formula, theory, remark, lg(k∞/s⁻¹) at T = 200 °C, lg(k∞/s⁻¹) at T = 300 °C, lg(k∞/s⁻¹) at T = 400 °C
gas-phase reaction ZnH(OMe) → ZnH2 + HCHO, transition-state theory on ωB97M-V//PBE0-D3(BJ), not checked against measurements, -4.2, -1.2, 1.0
the gas-phase reaction Hf(NHtBu)(NMe2)3 → Hf(NH2)(NMe2)3 + Me2C=CH2, transition-state theory on CCSD(T)//PBE0-D3(BJ), not checked against measurements, -19.4, -13.7, -9.7